Task: estimate the r²SCAN+rVV10 result for an unsupported (111) nanosheet comprising 5 cationic layers of orthorhombic Pca21-HfO2 (c as the polar axis, 4 O removed from each side per 45 Å² cell, 2 F added for every O removed) (remark: the same calculation in HSE06 missed its lab check; the k-mesh can miss a band edge).
Answer: ionisation energy from the bulk band edge (polarisation's positive face) 8.61 eV and bulk-referenced ionization potential of the negatively polarized surface 10.00 eV

Task: estimate the harmonic transition-state theory on r²SCAN+rVV10//rev-vdW-DF2 result for the surface step TaCl5* + AlCl2* → TaCl4* + AlCl3* on the aluminum-terminated (110) face of Al3Ta (remark: the same calculation in rev-vdW-DF2 missed its lab check on barriers).
Answer: lg(kf/s⁻¹) at 200 °C, site-normalised, unit coverages 11.7, lg(kf/s⁻¹) at 300 °C, site-normalised, unit coverages 11.8 and lg(kf/s⁻¹) at 400 °C, site-normalised, unit coverages 11.8

Q: What does rev-vdW-DF2 give for the reaction CH3NH* → CH3N* + H* on Si-terminated tetragonal MoSi2(112)?
A: The d(N–H) at the transition state for the bond being cleaved is 1.57 Å, the imaginary frequency of the transition state (magnitude, rigid slab) is 1124 cm-1, the net Bader charge of the adsorbate at the transition state is -1.23 e and the zero-point energy correction to the forward activation energy is -0.18 eV.

Q: What does ωB97M-V//r²SCAN+rVV10 give for the reaction Zr* + TMEDA(g) → Zr(TMEDA)* (TMEDA = tetramethylethylenediamine) at a top Zr atom (originally bonded to already come out onto the surface, 6.4 Å from its site, and has 6 F) on fluorinated monoclinic ZrO2(-111), with 18.0 F per nm² (in a rebuilt form of the surface, 1.33 nm² cell) (remark: not checked against measurements; the surface has many rebuilt forms, and lower ones may exist; the surface is metastable, as it has a lower form)?
A: The reaction energy for uptake of the ligand is -2.86 eV.

Q: What does RPBE//r²SCAN+rVV10 give for the ligand transfer F* + Sn(acac)2 → acac* + SnF(acac), which hands acac to a top Zn atom (originally bonded to 4 F and 1 O) on fluorinated wurtzite ZnO(10-10) with 11.9 F/nm² (1.34 nm² surface cell) (remark: r2SCAN+rVV10 missed its lab check on barriers; a higher saddle may lie on the way; a lower path may exist; the barrier may be largely the molecule's release from another site; the saddle may be that of another motion; the surface is metastable, as it has a lower form; this method's largest rise lies between other states)?
A: The activation energy from the adsorbed state is 0.51 eV, the energy of the TS referenced to the separated reactants is 0.62 eV and the backward barrier from the adsorbed product state is -0.33 eV.

Q: What does B2GP-PLYP-D3(BJ)//ωB97X-D3(BJ) give for the gas-phase dissociative electron attachment e⁻ + Sn(acac)2 → Sn(acac) + acac⁻ (acac: acetylacetonato) (remark: not checked against measurements)?
A: The minimum energy thermochemically required for the reaction at 0 K is 0.93 eV.

Task: estimate the DFT (r2SCAN) result for the Σ43 (335)[1-10] symmetric tilt grain boundary in rock-salt HfN (remark: not checked against measurements).
Answer: W_sep 2.88 J m-2

Task: estimate the ωB97M-V//ωB97X-D3(BJ) result for gaseous AlMe(SMe) (name: (methanethiolato)(methyl)aluminium).
Answer: Al 3p character of the orbital vacated on vertical ionization 35 %, Al 3s character of the orbital vacated on vertical ionization 32 %, S 3p character of the orbital vacated on vertical ionization 14 %, C 2p character of the orbital vacated on vertical ionization 8 %, fraction of the vertically ionized orbital outside the occupied free-atom shells 7 % and RMS radius of the vertically ionized orbital 1.9 Å

Q: What does LDA on r²SCAN+rVV10 geometries give for a shorted capacitor of polar (Pca21) Hf0.5Zr0.5O2 (001) between W(110) electrodes (8 cation planes thick, ordered alloy, bcc W strained to fit the film, abrupt single-domain model, polarization counted from cubic fluorite, with Al in place of all the outermost cations and 1/2 O removed for each outermost cation at its top interface, polarized away from the top interface) (remark: not checked against measurements)?
A: The ΔΦBn (top interface, vs. stoichiometric interface) is 0.70 eV.

Q: What does harmonic transition-state theory on optB88-vdW//rev-vdW-DF2 give for the reaction MoOBr* → MoO* + Br* on Mo(110) (remark: the same calculation in rev-vdW-DF2 missed its lab check on barriers)?
A: The log₁₀ of the forward rate constant kf (s⁻¹) at 200 °C is 9.3, the log₁₀ of the forward rate constant kf (s⁻¹) at 300 °C is 9.9, the log₁₀ of the forward rate constant kf (s⁻¹) at 400 °C is 10.3 and the log10 of the reverse rate coefficient in s⁻¹ per surface site at 300 °C, for unit coverages of the reacting species is 11.1.

Q: What does DFT (r2SCAN) give for the Σ5 (310)[001] symmetric tilt GB in CsCl-type NiAl with Co on Ni sites (1.29 solutes per nm² of boundary) (remark: the solute's site lies off the boundary plane)?
A: The min. Co-Al interatomic distance, d_min is 2.41 Å, the min. Co-Ni interatomic distance, d_min is 2.78 Å and the grain boundary expansion relative to the clean boundary, measured along the boundary normal is 0.00 Å.

Task: estimate the hybrid DFT (HSE06) result for wz-Zn0.67Mg0.33O with Ti and compensating vacancies on 2.08% and 2.08% of the cation lattice sites, respectively (unstressed single-domain crystal, disorder represented by a single Zn30Mg16TiO48 quasirandom cell) (remark: not checked against measurements).
Answer: piezoelectric coefficient e33 1.27 C/m², piezoelectric coefficient e31 -0.53 C/m², piezoelectric coefficient e15 -0.38 C/m² and effective e31 of a clamped film -1.21 C/m²

Task: estimate the DFT (LDA) result for the tetragonal P42/nmc phase of ZrO2 with 6.25% Si on cation sites, the dopants filling neighbouring cation planes one after another, planes normal to the polar phase's c axis (fully relaxed Zr30Si2O64 supercell) (remark: not checked against measurements).
Answer: smallest pseudocubic lattice constant 5.008 Å, second-longest pseudocubic lattice parameter 5.051 Å and longest pseudocubic lattice parameter 5.063 Å

Q: What does DFT (r2SCAN) give for a single N-for-O substitution in an amorphous oxide with cation composition In:Ga:Zn = 3:1:1 (O site, originally CN = 3 with r(O–Ga) = 1.85, 1.95 Å and r(O–In) = 2.16 Å) (remark: a learned potential made the glass; not checked against measurements, and a related check on crystals missed; a single hole may be bound too weakly; one site in one model; in a larger cell the conduction band may take its electrons)?
A: The E_CBM - E(−/0) is -0.46 eV and the E(−/0) - E_VBM is 1.41 eV.

Q: What does DFT-PBEsol give for the Σ17 (410)[001] symmetric tilt grain boundary in CsCl-type RhAl (remark: not checked against measurements)?
A: The grain-boundary energy, γGB is 1.499 J m-2.

Task: estimate the ωB97M(2)//PBE0-D3(BJ) result for the gas-phase reaction Zr(NEt2)(OMe)3 → Zr(NEt2)(OMe)2 + OMe (remark: not checked against measurements).
Answer: BDE at 298 K 468.9 kJ mol⁻¹

Q: What does DFT-PBEsol give for the densely packed, square-faceted A step on the (111) facet of NiSi2 (fluorite structure, unreconstructed, terrace ending in a whole Si-Ni-Si layer, one layer high, from the vicinal (112) surface with terraces 8.8 Å wide, third lowest-energy edge termination in PBEsol at midway chemical potentials, whose least coordinated atom is Ni with 4 neighbours, with 1 fewer Si atom per period than the crystal and its terraces would have, mean over the Si atoms with 6 neighbours within 2.80 Å)?
A: The atomic shift from the bulk-truncated position perpendicular to the vicinal plane (positive toward the vacuum) is -0.10 Å and the mean bond strain with respect to the bulk crystal is -1.9 %.

Q: What does optB86b-vdW on r²SCAN geometries give for a Ge atom occupying a Si lattice site in TiSi2 (Fddd) (remark: not checked against measurements)?
A: The dissolution energy of Ge with elemental bulk Ge and Si as reference states is 0.25 eV.

Q: What does HSE06 on r²SCAN geometries give for an O atom (bonded to 1 In and 3 Ga; to 1 In and 2 Ga without the defect; 3.44 Å from the defect) at an O vacancy holding one H (charge -1; as H on metal; the missing O was bonded to 1 In, 1 Ga and 2 Zn; nearest metals Ga at 2.0 Å, In at 2.1 Å, Zn at 2.3 Å, Zn at 2.4 Å and In at 3.6 Å) in amorphous InGaZnO4 (remark: such values missed their lab check; a learned potential made the glass; it may ionize in a larger cell; metals trap two of the electrons, and in HSE06 such forms are almost never as stable as charge +1)?
A: The nuclear quadrupole coupling constant C_Q of ¹⁷O is -2.10 MHz.

Q: What does harmonic transition-state theory on r²SCAN+rVV10//rev-vdW-DF2 give for the reaction Ti(N(CH3)2)2(Cp)* → Ti(N(CH3)2)(Cp)* + N(CH3)2* on Si-terminated TiSi(210) (axes b < c < a) (remark: the same calculation in rev-vdW-DF2 missed its lab check on barriers)?
A: The log₁₀ of the forward rate constant kf (s⁻¹) at 200 °C is 9.6, the log₁₀ of the forward rate constant kf (s⁻¹) at 300 °C is 10.3, the log₁₀ of the forward rate constant kf (s⁻¹) at 400 °C is 10.9 and the log10 of the reverse rate coefficient in s⁻¹ per surface site at 300 °C, for unit coverages of the reacting species is 8.3.

Task: estimate the r²SCAN+rVV10 result for Be-doped polar orthorhombic Hf0.5Zr0.5O2 (Pca2₁) with Be on 9.38% of cation sites and charge-compensating vacancies on 4.69% of O sites (unstressed, one Zr15Hf14Be3O61 special quasi-random structure, single-domain, long axis labelled 1, positive 3 along the polarization relative to the fluorite parent phase) (remark: not checked against measurements).
Answer: elastic constant C44 73 GPa, elastic constant C55 77 GPa and elastic constant C66 95 GPa

Task: estimate the transition-state theory on CCSD(T)//PBE0-D3(BJ) result for the gas-phase reaction SiF3(NHiPr) → SiHF3 + HN=CMe2 (remark: not checked against measurements).
Answer: base-10 logarithm of the high-pressure limiting rate constant (in s⁻¹) at 200 °C -20.7, base-10 logarithm of the high-pressure limiting rate constant (in s⁻¹) at 300 °C -14.9 and base-10 logarithm of the high-pressure limiting rate constant (in s⁻¹) at 400 °C -10.7

Task: estimate the RPBE at r²SCAN's lattice result for a complex of N at an interstitial site and a C substitutional in Si-I (charge +1, Cs symmetry, local vibrational mode: the 3rd highest of 5, mainly a stretch of Si-C).
Answer: harmonic frequency calculated in the 64-atom host supercell with one k-point 698 cm-1

Task: estimate the one-shot HSE06 on r²SCAN+rVV10 orbitals and geometries result for a free-standing (011) film of 8 cation layers cut from polar orthorhombic (Pca21) Hf0.5Zr0.5O2 (polar axis c, Hf and Zr in alternate planes, with 3 × (O replaced by 2 F) on each face per 37 Å² cell) (remark: not checked against measurements; includes the effect of the field from its faces' net charge).
Answer: surface excess energy per unit area, averaged over the top and bottom surfaces and referenced to the crystal and free HF and H2O at 0 K -0.705 J m-2 and E_rel w.r.t. bulk monoclinic P21/c, HF(g) and H2O(g) at 0 K -139.9 meV per cation